DFT results

crystal & space group & case & lab value & theory & remark & magnetization M [Bohr magnetons per atom] \\
\hline
MnZn6Ga6 & C2/m & - & - & PBEsol & - & 0.17 \\
MnIrNiAl & Pmmm & - & - & PBEsol & - & 1.08 \\
Pd3Co & P6_3/mmc & +1.5% biaxial strain in the (0001) plane & unstrained Pd3Co (phase not stated): saturation moment per atom = 0.85 μB (extrapolated to 0 K and infinite field, magnetic induction) & r²SCAN & - & 0.78 \\
YRu2Hg3 & P6/mmm & on the lattice of YRu2Zn3 & - & HSE06 & - & 0.30 \\
UCuGa & P-62m & - & - & LDA & - & 0.79 \\
rock-salt CoO & Fm-3m & -1.6% biaxial strain in the (110) plane & - & LDA & not the ground state & 1.20 \\
α-Fe & - & - & saturation moment per atom = 2.22 μB (from saturation magnetisation) & LDA & - & 2.10 \\
BaFeCoO6 & P312 & at 1.5 GPa & - & vdW-DF-cx & - & 0.54 \\